ScNbIr2Sb2 in Pmn21 | r2SCAN + spin-orbit coupling | valence spin splitting: 0.00 meV | conduction spin splitting: 32 meV
RbAlTi3O8 in Cm | r2SCAN + spin-orbit coupling | valence spin splitting: 1 meV | conduction spin splitting: 0.00 meV
RbAg2Zn2Br7 in R32 | r2SCAN + spin-orbit coupling | valence spin splitting: 0.00 meV | conduction spin splitting: 0.00 meV
Li2YbGeO2S2 in C2 | r2SCAN + spin-orbit coupling | valence spin splitting: 14 meV | conduction spin splitting: 0.00 meV | conduction spin splitting coefficient α: 0.13 eV Å
C16H32N8O4PtS4 in P-1 | r2SCAN + spin-orbit coupling | valence spin splitting: 0.00 meV | valence spin splitting coefficient α: 0.00 eV Å | conduction spin splitting: 0.00 meV | conduction spin splitting coefficient α: 0.00 eV Å
PoS2 in C2/m | r2SCAN + spin-orbit coupling | valence spin splitting: 0.00 meV | valence spin splitting coefficient α: 0.00 eV Å | conduction spin splitting: 0.00 meV | conduction spin splitting coefficient α: 0.00 eV Å
AcWO4Br in C2/m | r2SCAN + spin-orbit coupling | valence spin splitting: 0.00 meV | valence spin splitting coefficient α: 0.00 eV Å | conduction spin splitting: 0.00 meV | conduction spin splitting coefficient α: 0.00 eV Å
RbSrBO3 in P63/mmc | r2SCAN + spin-orbit coupling | valence spin splitting: 0.00 meV | valence spin splitting coefficient α: 0.00 eV Å | conduction spin splitting: 0.00 meV | conduction spin splitting coefficient α: 0.00 eV Å
NaHg2Cl5 in P1 | r2SCAN + spin-orbit coupling | valence spin splitting: 7 meV | conduction spin splitting: 0.00 meV
Tl2SrO4 in Pnma | r2SCAN + spin-orbit coupling | valence spin splitting: 0.00 meV | valence spin splitting coefficient α: 0.00 eV Å | conduction spin splitting: 0.00 meV | conduction spin splitting coefficient α: 0.00 eV Å
Ca2CeThAs4 in P2/m | r2SCAN + spin-orbit coupling | valence spin splitting: 0.00 meV | valence spin splitting coefficient α: 0.00 eV Å | conduction spin splitting: 0.00 meV | conduction spin splitting coefficient α: 0.00 eV Å
ZnSiF6·6H2O in R-3 | r2SCAN + spin-orbit coupling | valence spin splitting: 0.00 meV | valence spin splitting coefficient α: 0.00 eV Å | conduction spin splitting: 0.00 meV | conduction spin splitting coefficient α: 0.00 eV Å
HgGeSe in P3m1 | r2SCAN + spin-orbit coupling | valence spin splitting: 57 meV | conduction spin splitting: 0.00 meV | conduction spin splitting coefficient α: 0.21 eV Å
Rb2LiInH6 in Fm-3m | r2SCAN + spin-orbit coupling | valence spin splitting: 0.00 meV | valence spin splitting coefficient α: 0.00 eV Å | conduction spin splitting: 0.00 meV | conduction spin splitting coefficient α: 0.00 eV Å
Cs3OAt in P63/mmc | r2SCAN + spin-orbit coupling | valence spin splitting: 0.00 meV | valence spin splitting coefficient α: 0.00 eV Å | conduction spin splitting: 0.00 meV | conduction spin splitting coefficient α: 0.00 eV Å
CuGaTe4Cl4 in P21/c | r2SCAN + spin-orbit coupling | valence spin splitting: 0.00 meV | valence spin splitting coefficient α: 0.00 eV Å | conduction spin splitting: 0.00 meV | conduction spin splitting coefficient α: 0.00 eV Å